First-principles data

We ran PBEsol (partly with r²SCAN force constants) + 3- and 4-phonon and isotope scattering on zincite (zinc oxide) (remark: not checked against measurements) and found that its average phonon scattering rate at 1.5 THz and 300 K is 13 ns⁻¹, its average phonon scattering rate at 2 THz and 300 K is 22 ns⁻¹, its average phonon scattering rate at 3 THz and 300 K is 77 ns⁻¹ and its average phonon scattering rate at 4 THz and 300 K is 120 ns⁻¹.
We ran ωB97M-V/SMD//B3LYP-D4 with no outer waters on [WO2(C2H4NO2)(OH)(H2O)](aq) (distorted octahedral, singlet, ligand bound by 1 O on N and 1 carbonyl O, protonated at amide N; ligand, in any protonation state: acetohydroxamate) and found that its IAO net charge q(W) is 2.04 e, its intrinsic atomic orbital charge on the acetohydroxamate ligand is -0.32 e, its average IAO charge per oxo ligand is -0.72 e, its net charge of the coordinated OH group in the intrinsic atomic orbital basis is -0.40 e, its IAO-derived charge of the aquo ligand is 0.13 e and its IAO partial charge of the most positively charged hydrogen atom is 0.436 e.
We ran r²SCAN ΔSCF on r²SCAN+rVV10 geometries on a surface O atom (bonded to H and Si, and to Mg of the adsorbate; level with the adsorbate-free surface's top heavy atom) beside the adsorbed product of the step O-Mg(C5H5)* + NH3 → O-Mg(NH2)* + CpH (earlier: MgCp2 binds at O-H and loses Cp as CpH) on α-cristobalite SiO2(101) with 4.9 Q³ silanols/nm² (coverage = 0.61/nm2) (remark: its lab check passed, but had no case like this; the product may have lower forms) and found that its BE(O 1s) relative to E_vac of the surface prior to adsorption (single-line experimental calibration) is 539.88 eV, its O 1s BE shift from the substrate signal is 1.90 eV, its initial-state component of the O 1s binding energy shift with respect to the substrate line is 1.34 eV and its O 1s XPS shift due to final-state effects, measured from the substrate's own peak is 0.56 eV.
We ran ωB97M-V/C-PCM//B3LYP-D4 on Si-Si scission by HF2⁻(aq) (Si model cluster: SiH2(OH)-Si(SiH3)3) (3 additional explicit H₂O, etchant at 1 mol L⁻¹, associative reaction path) (remark: this method missed its lab check) and found that its Gibbs free energy of the reactant complex relative to the separated reactants at 25 °C is 23.3 kJ mol⁻¹, its free energy of activation from the separated reactants to the first transition state at 25 °C (Si–F bond formation with 2 hydrogen transfers) is 50.6 kJ mol⁻¹, its G(first intermediate, adduct) − G(separated reactants) at 25 °C is 25.6 kJ mol⁻¹, its free energy of the Si–Si cleavage transition state TS2 at 25 °C relative to the reactants at infinite separation is 29.5 kJ mol⁻¹, its Gibbs free energy of the second intermediate (bond cleaved, new group on the central atom) relative to the separated reactants at 25 °C is 11.8 kJ mol⁻¹ and its free energy of the third activated complex (H transfer) relative to the sum of the individual reactant free energies at 25 °C is 28.0 kJ mol⁻¹.
We ran DFT (r2SCAN) on an O vacancy with added NH near the interface of amorphous Al2O3 on amorphous InGaZnO4 (0.2 Å into the amorphous InGaZnO4 from interface 1) (remark: one site in one model; not checked against measurements) and found that its free-radical NH binding energy (positive for binding), total charge +1 unchanged is 3.50 eV and its free-radical NH binding energy (positive for binding), total charge 0 unchanged is 4.50 eV.
We ran r²SCAN with semicore states on an O atom (bonded to 1 In, 2 Ga and 1 Zn at 1.88 to 2.34 Å) in amorphous indium gallium zinc oxide with an atomic ratio of In:Ga:Zn = 2:2:1 (pristine structure from quench run 3) (remark: such values missed their lab check; a learned potential made the glass) and found that its nuclear quadrupole coupling constant C_Q of ¹⁷O is 3.66 MHz.
We ran PBEsol on r²SCAN+rVV10 geometries on a shorted PbZr0.5Ti0.5O3-based FeCAP (P4mm phase, (001) orientation) with Ag(001) electrodes (17 cation planes thick, ending in (Zr,Ti)O2, ordered alloy, fcc Ag strained to fit the film, abrupt single-domain model) (remark: the same calculation in HSE06 missed its lab check; sensitive to the k-mesh; a band edge is near the Fermi level in r2SCAN+rVV10, so carriers may spill into the film) and found that its electron SBH at the interface on the tail side of the polarization vector is 1.63 eV, its n-type Schottky barrier with polarisation pointing towards the interface is 0.12 eV, its hole barrier height for polarization directed away from the interface is 0.78 eV and its depth of the valence-band maximum below the electrode Fermi level (P toward the interface) is 2.30 eV.
When gaseous Ga(SMe)3 (name: tris(methanethiolato)gallium) is calculated with binary-encounter-Bethe (BEB) theory on Hartree-Fock orbitals with an ωB97M-V threshold (remark: not checked against measurements), the electron-impact TICS at 10 eV is 0.450 Å², the electron-impact TICS at 12 eV is 1.93 Å², the electron-impact TICS at 15 eV is 4.70 Å², the electron-impact TICS at 20 eV is 9.82 Å², the electron-impact TICS at 30 eV is 16.6 Å² and the electron-impact TICS at 50 eV is 21.8 Å².
When the H-transfer step from adsorbed CH3CH2CH2 to the Ru(10-15) surface, CH3CH2CH2* → CH3CHCH2* + H* is calculated with optB88-vdW//rev-vdW-DF2 (remark: the same calculation in rev-vdW-DF2 missed its lab check), the activation barrier relative to the adsorbed reactant is 0.08 eV.
When atomic Cl adsorbed on Al/Sc-terminated Al3Sc(111) precovered with 13.8 Al per nm² (1.16 nm² cell) is calculated with rev-vdW-DF2 (remark: this method missed its lab check on clean surfaces), the chemisorption or physisorption energy (negative if bound) is -3.65 eV and the adsorption energy penalty vs. the clean surface (positive = weaker binding) is 0.37 eV.
When rocksalt-structured AlN with 16.7% of its cation sites taken by Li and 16.7% by V (fully relaxed Al32Li8V8N48 supercell, one special quasi-random structure) is calculated with r²SCAN+rVV10, the unit-cell volume per cation site is 16.79 Å3.
We ran transition-state theory on rev-vdW-DF2//r²SCAN+rVV10 on the reaction Mg(C5H5)2(g) → MgC5H5* + C5H5* (dissociative adsorption; MgC5H5 goes to the N atom and C5H5 to the Ga atom) at two top atoms that surface each other across a trough (bare Ga and bare N) on clean GaN (10-10) (1.32 nm² surface cell) (remark: r2SCAN+rVV10 missed its lab check on barriers; a higher saddle may lie on the way; a lower path may exist; crowded by its periodic images; the saddle covers only a later part of the step) and found that its common logarithm of the rate constant in s⁻¹ for going from the path's initial state over the barrier at 700 °C is 10.9, its common logarithm of the rate constant in s⁻¹ for going from the path's initial state over the barrier at 900 °C is 11.3 and its common logarithm of the rate constant in s⁻¹ for going from the path's initial state over the barrier at 1100 °C is 11.5.
When a surface Ru atom (bonded to 6 Al and 4 Ru, and to C of the adsorbate; 0.2 Å above the adsorbate-free surface's top heavy atom) beside reacted CF3 (split into CF (on Ru) and 2 × F (on Al and Ru)) on clean (110) surface of RuAl (coverage = 1.00/nm2) is calculated with RPBE ΔSCF on r²SCAN+rVV10 geometries (remark: its lab check passed, but had no case like this; its calibration, in a metal, may not carry over; other products may be lower), the E_B(Ru 3d5/2) (E_F = 0, calibrated to one experimental line) is 279.88 eV.
When CH2NCH2(a) → CH2NCH(a) + H(a) on NiSi(111)-Ni/Si is calculated with rev-vdW-DF2, the stretched C-H bond length in the TS geometry (bond breaking) is 1.76 Å, the magnitude of the imaginary vibrational wavenumber at the saddle point, slab kept rigid is 743 1/cm, the q_ads(TS), net Bader charge is -1.92 e and the zero-point energy correction to the forward activation energy is -0.22 eV.
When an O atom (bonded to 1 In, 1 Ga and 1 Zn; 3.79 Å from the defect) at interstitial H (charge -1; as H on metal; nearest metals Ga at 1.6 Å, Zn at 2.1 Å, Ga at 2.7 Å, Ga at 3.1 Å and Ga at 3.2 Å) in amorphous indium gallium zinc oxide with an atomic ratio of In:Ga:Zn = 1:2:1 is calculated with HSE06 on r²SCAN geometries (remark: such values missed their lab check; a learned potential made the glass; usually not the lowest form at this charge; includes a lasting rearrangement of the glass), the nuclear quadrupole coupling constant C_Q of ¹⁷O is 5.78 MHz.
We ran binary-encounter-Bethe (BEB) theory on Hartree-Fock orbitals with an ωB97M-V threshold on gaseous BiH3 (name: bismuth trihydride) (remark: not checked against measurements) and found that its total electron ionization (EI) cross-section maximum is 6.34 Å² and its electron energy at which the ionization cross section peaks is 52 eV.
When ZrCuGa (P63/mmc) (r2SCAN structure) is calculated with LAK + Boltzmann transport with a constant mean free path (remark: the same calculation in r2SCAN missed its lab check; the lattice has imaginary phonons at 295 K in one or more functionals), the ordinary R_H (B ∥ a, B → 0, 295 K) is 0.824 ×10⁻¹⁰ m³/C, the low-field ordinary R_H (295 K, H ∥ c) is 4.64 ×10⁻¹⁰ m³/C and the ordinary ⟨R_H⟩ (295 K, B → 0, orientation average) is 2.10 ×10⁻¹⁰ m³/C.
We ran hybrid DFT (HSE06) on CaCoSi (P4/nmm, #129) (structure optimized with r2SCAN) (remark: without dispersion, so weakly bound layers or chains may lie too far apart) and found that its specific Sharvin conductance, (001) plane is 0.474 ×10¹⁵ S/m², its specific Sharvin conductance, (100) plane is 0.389 ×10¹⁵ S/m², its specific Sharvin conductance, (110) plane is 0.439 ×10¹⁵ S/m², its specific Sharvin conductance, (101) plane is 0.437 ×10¹⁵ S/m² and its specific Sharvin conductance, (111) plane is 0.449 ×10¹⁵ S/m².
We ran HSE06 on r²SCAN geometries on an In atom (neighbours O at 2.08, 2.12, 2.12, 2.14 and 2.57 Å; nearest metal Zn at 3.08 Å; 4.21 Å from the defect) at an O vacancy (charge +1; the missing O was bonded to 1 In, 1 Ga and 2 Zn; nearest metals Zn at 1.7 Å, Zn at 2.0 Å, In at 2.3 Å, Ga at 2.9 Å and Ga at 3.7 Å) in amorphous indium gallium zinc oxide with an atomic ratio of In:Ga:Zn = 1:1:2 (remark: not checked against measurements; a learned potential made the glass; this method's Ga and In couplings were 30 to 70% too small in two measured radicals; the isotropic part lacks core polarization; this form is never the stable one in HSE06) and found that its ¹¹⁵In isotropic hyperfine coupling constant is 71.5 MHz, its ¹¹⁵In HFCC (smallest-magnitude principal component) is 70.4 MHz, its principal ¹¹⁵In hyperfine coupling constant of intermediate magnitude is 70.7 MHz and its A_max(¹¹⁵In) (hyperfine principal value of largest magnitude) is 73.4 MHz.
When the reaction AlCpCl2* → AlCl2* + (Cp)* on Al/Ir-terminated IrAl(110) is calculated with harmonic transition-state theory on rev-vdW-DF2 (remark: this method missed its lab check on barriers), the log10(k_f/s⁻¹) at 200 °C is 5.2, the log10(k_f/s⁻¹) at 300 °C is 6.9, the log10(k_f/s⁻¹) at 400 °C is 8.1, the log10 k_b (s⁻¹ per site, unit coverages) at 300 °C is 6.7 and the log10 of the probability of reaction per surface impingement from the gas at 300 °C is 0.0.
We ran RPBE//r²SCAN+rVV10 on the reaction Si (adatom) + Ga (top layer) → Si (top layer) + Ga (adatom) (an adatom's exchange into the top layer) on clean GaN(11-20) (1.14 nm² cell) (remark: not checked against measurements; its electronic state is in doubt) and found that its forward activation energy is 0.86 eV and its activation energy for the back reaction is 2.93 eV.
We ran DFT (r2SCAN) on an O atom (bonded to 2 In and 1 Zn; 3.63 Å from the defect) at interstitial H (charge -1; as a hydroxyl; nearest metals In at 2.7 Å, In at 2.8 Å, In at 2.8 Å, Ga at 2.8 Å and Ga at 2.9 Å) in amorphous InGaZnO4 of low density (4.75 g/cm³) (remark: not checked against measurements; a learned potential made the glass; it may ionize in a larger cell; metals trap two of the electrons, and in HSE06 such forms are almost never as stable as charge +1; includes a lasting rearrangement of the glass; without the cell's charged background, about 0.2 eV higher per unit of positive charge; with the core hole its sign may differ) and found that its O 1s BE shift (initial state only) vs. mean O BE of the defect-free film is -0.02 eV and its initial-state O 1s core-level binding energy shift relative to the same atom in the defect-free structure is 0.31 eV.
When one Co atom on defect-free freestanding single-layer 1T-PtSe2 is calculated with r²SCAN+rVV10 (remark: this method missed its lab check), the E_sheet + E_free atom − E_sheet+atom at the most stable site is 2.53 eV, the transition-state energy for penetration relative to the free atom is -1.51 eV, the energy relative to bulk Co at its deepest site is 2.36 eV and the E_f of the penetration transition state (μ_Co = bulk Co) is 3.38 eV.
We ran RPBE-D3//r²SCAN+rVV10 on HF adsorbed on fluorinated bixbyite Y2O3(111), with 9.3 F per nm² (coverage 0.52 per nm², reacted: split into F (on Y) and H (on O), 1 F-H bond opened) (remark: not checked against measurements; one of several forms of this termination; other products may be lower) and found that its reactive adsorption energy from the gas (negative if exothermic) is -1.19 eV.
We ran PW6B95-D3(BJ)//ωB97X-D3(BJ) on the entrance complex for the SiH3 + OH abstraction channel of the gas-phase O + SiH4 reaction (S = 1) (remark: not checked against measurements) and found that its H_rel (298 K, separated reactants as zero) is -2.3 kJ mol⁻¹.
When the reaction Mo(CO)5* + H2 → Mo(CO)4(H2)* + CO on AlN(0001), with NH2 on three in four of the top Al atoms and NH3 on the rest, carrying the product of Mo(CO)6 → Mo(CO)5* + CO (1.00 nm² supercell) is calculated with r²SCAN+rVV10 (remark: not checked against measurements; a lower path may exist; the ligand could probably leave far faster unaided; the polar slab has an unscreened field; the saddle may be that of another motion), the reaction barrier from the adsorbed state is 1.46 eV and the E_TS relative to the separated reactants is 1.38 eV.
When a free pair of neutral iron and osmium atoms (minimum-energy electronic state among those found) is calculated with scalar-relativistic r²SCAN, the highest occupied molecular orbital energy at a separation of 0.7 Å is -4.87 eV, the highest occupied molecular orbital energy at a separation of 0.8 Å is -4.60 eV, the highest occupied molecular orbital energy at a separation of 0.9 Å is -4.52 eV, the highest occupied molecular orbital energy at a separation of 1 Å is -4.42 eV, the highest occupied molecular orbital energy at a separation of 1.1 Å is -3.72 eV and the highest occupied molecular orbital energy at a separation of 1.2 Å is -3.80 eV.
We ran DFT (r2SCAN) on an O atom (bonded to 4 In; 2.69 Å from the defect) at interstitial H (charge +1; as a hydroxyl; nearest metals In at 2.5 Å, In at 2.7 Å, In at 2.7 Å, In at 2.9 Å and In at 3.2 Å) in amorphous In-Ga oxide (In:Ga = 3:1) (remark: such values missed their lab check; a learned potential made the glass) and found that its nuclear quadrupole coupling constant C_Q of ¹⁷O is -2.47 MHz and its asymmetry parameter of the nuclear quadrupole interaction is 0.75.
We ran RPBE on rescaled r²SCAN geometries on one hydrogen atom captured by a single vacancy in zirconium (P6_3/mmc, #194) (H adjacent to 3 Zr) and found that its ZPE-uncorrected E_bind(H_i–vacancy) with attraction taken as positive is 0.25 eV and its zero-point-corrected vacancy binding energy E_bind of interstitial H (ZPE from r2SCAN, positive when binding is favorable) is 0.29 eV.
When Ru segregated at the Σ5 (210)[001] symmetric tilt grain boundary in fcc Rh (on a Rh site at a distance of 1.2 Å from the grain boundary plane, 1 solute atom per 0.81 nm² of boundary) is calculated with DFT (r2SCAN) (remark: this method missed its lab check), the segregation energy relative to a substitutional site in bulk Rh (negative = favorable segregation) is -0.05 eV.
When single Au atom on suspended single-layer 1T-HfS2 with one V_S in the top face is calculated with r²SCAN+rVV10 (remark: this method missed its lab check), the E_sheet + E_free atom − E_sheet+atom at the most stable site is 4.75 eV, the transition-state energy for penetration relative to the free atom is -0.70 eV, the energy relative to bulk Au at its deepest site is -0.93 eV, the E_f of the penetration transition state (μ_Au = bulk Au) is 3.11 eV, the most favourable site energy, adatom on the perfect sheet taken as zero is -3.51 eV and the relative energy of the pass-through transition state (zero: adatom on pristine sheet) is 0.54 eV.
When dissociation of adsorbed CH2CH into C2H2* and H* on Al-terminated θ-CuAl2(001) is calculated with RPBE//rev-vdW-DF2 (remark: not checked against measurements), the reaction energy with each species adsorbed separately is 0.85 eV.